Calculated properties

PoAsBr in P3m1; vdW-DF-cx; E<sub>f</sub> -0.45 eV atom⁻¹
LuScNb2Si2 in Ima2; GGA-PBEsol; volume 18.6 Å3/atom